1. orthorhombic ZrTi$_{2}$MoGe$_{8}$ [C222, No. 21]: DFT (r2SCAN) average distance from Mo to its 10 nearest neighbors 2.773 Å